Computed values

| formula | symmetry | system | theory | remark | result |
|---|---|---|---|---|---|
| PdTlCsSe$_2$ | Imm2 | - | PBEsol | - | lowest optical-branch frequency at the BZ center (negative for an imaginary mode) 19.45 1/cm |
| Hg$_2$CdMgTe$_4$ | I$\bar{4}$m2 | - | MACE-MPA-0 (machine-learned potential) | - | lowest optical-branch frequency at the BZ center (negative for an imaginary mode) 22.79 1/cm |
| NbAg$_3$Se$_2$Te$_2$ | Fmm2 | - | PET-OMat-S (machine-learned potential) | - | lowest optical-branch frequency at the BZ center (negative for an imaginary mode) -39.48 1/cm |
| Mn$_2$Mg$_5$Se$_3$Te$_4$ | R3m | - | PET-OMat-S+D3(BJ) (machine-learned potential) | - | lowest optical-branch frequency at the BZ center (negative for an imaginary mode) 17.15 1/cm |
| Cu3VSSe3 | R3m | - | PET-OMat-S+D3(BJ) (machine-learned potential) | - | lowest optical-branch frequency at the BZ center (negative for an imaginary mode) 70.73 1/cm |
| Ta$_2$ZrSiC$_4$ | P3m1 | - | HISS | - | lowest optical-branch frequency at the BZ center (negative for an imaginary mode) 68.95 1/cm |
| MnNi5Ag6 | Immm | - | PBEsol | - | lowest optical-branch frequency at the BZ center (negative for an imaginary mode) 79.49 1/cm |
| B2 ZrCu | - | uniaxial strain ∥ [111]: +4.5% | MEAM (force field) | - | lowest optical-branch frequency at the BZ center (negative for an imaginary mode) 150.6 1/cm |
| C18H16N2O4 | P-1 | at 4.5 GPa | rVV10 | - | lowest optical-branch frequency at the BZ center (negative for an imaginary mode) 78.93 1/cm |
| BaAgCuSe2 | Cmme | - | PBEsol | - | lowest optical-branch frequency at the BZ center (negative for an imaginary mode) -45.08 1/cm |
| Co$_4$LaNaO$_8$ | F$\bar{4}$3m | - | CHGNet 0.3.0 (machine-learned potential) | - | lowest optical-branch frequency at the BZ center (negative for an imaginary mode) -81.31 1/cm |
| HfZrO2Se2 | Pmm2 | at 4 GPa | PBEsol | - | lowest optical-branch frequency at the BZ center (negative for an imaginary mode) 44.10 1/cm |
| NiFe$_5$Mn | R3m | - | MEAM (force field) | - | lowest optical-branch frequency at the BZ center (negative for an imaginary mode) 46.68 1/cm |
| FeV$_2$C$_2$ | Cmc2$_1$ | - | SevenNet-l3i5 (machine-learned potential) | - | lowest optical-branch frequency at the BZ center (negative for an imaginary mode) 113.9 1/cm |
| Ba3Pd2P4 | C2/m | - | PBEsol | - | lowest optical-branch frequency at the BZ center (negative for an imaginary mode) 69.41 1/cm |
| Al$_2$Li$_2$SiS$_6$ | Cc | - | PBEsol | - | lowest optical-branch frequency at the BZ center (negative for an imaginary mode) 57.22 1/cm |
| SrBaSTe | R3m | - | PBEsol | - | lowest optical-branch frequency at the BZ center (negative for an imaginary mode) 80.74 1/cm; ε$_∞$ (isotropic average) 5.787; directionally averaged long-wavelength refractive index 2.406 |
| FeLaBaAsO$_6$ | Cm | - | SevenNet-0 (machine-learned potential) | - | lowest optical-branch frequency at the BZ center (negative for an imaginary mode) -34.41 1/cm |
| Sr5Ba | P4/mmm | - | PBEsol | - | lowest optical-branch frequency at the BZ center (negative for an imaginary mode) 46.02 1/cm |
| Ga3PBi2 | P4/mmm | - | PET-MAD-S 1.6 (machine-learned potential) | - | lowest optical-branch frequency at the BZ center (negative for an imaginary mode) -84.39 1/cm |
| Zn$_3$S$_2$Te | P6$_3$mc | - | SevenNet-l3i5 (machine-learned potential) | - | lowest optical-branch frequency at the BZ center (negative for an imaginary mode) 20.27 1/cm |
| Bi$_2$GdO$_4$Cl | P4/mmm | - | r²SCAN | - | lowest optical-branch frequency at the BZ center (negative for an imaginary mode) 56.51 1/cm |
| CrKF$_2$Cl$_2$ | P4/mmm | - | MACE-MPA-0 (machine-learned potential) | not the ground state | lowest optical-branch frequency at the BZ center (negative for an imaginary mode) 80.68 1/cm |
| MoHf$_4$C$_2$N$_3$ | I4mm | - | PBEsol | - | lowest optical-branch frequency at the BZ center (negative for an imaginary mode) 82.85 1/cm |
| Ni7Ag | Fmm2 | - | PET-OMat-S (machine-learned potential) | - | lowest optical-branch frequency at the BZ center (negative for an imaginary mode) 97.75 1/cm |
| MnGa2SbO8 | Cmmm | - | PBEsol | - | lowest optical-branch frequency at the BZ center (negative for an imaginary mode) 127.5 1/cm |
| C6H8N2 | P21/c | at 1.5 GPa | PET-MAD-S 1.6+D3(BJ) (machine-learned potential) | - | lowest optical-branch frequency at the BZ center (negative for an imaginary mode) 81.17 1/cm |
| GaZn$_3$Y$_4$ | R$\bar{3}$m | - | PET-OMat-S (machine-learned potential) | - | lowest optical-branch frequency at the BZ center (negative for an imaginary mode) 80.21 1/cm |
| Hg$_2$BeSe$_2$Te | P3m1 | - | r²SCAN | - | lowest optical-branch frequency at the BZ center (negative for an imaginary mode) 18.48 1/cm |
| ZnMgPbSe$_3$ | P3m1 | - | PET-OMat-S (machine-learned potential) | - | lowest optical-branch frequency at the BZ center (negative for an imaginary mode) 12.70 1/cm |
| CdLi$_2$SiS$_2$Te$_2$ | C2 | - | PET-OMat-S (machine-learned potential) | - | lowest optical-branch frequency at the BZ center (negative for an imaginary mode) 54.02 1/cm |
| Ta8Ru3Cu | P4/mmm | - | PBEsol | - | lowest optical-branch frequency at the BZ center (negative for an imaginary mode) 45.14 1/cm |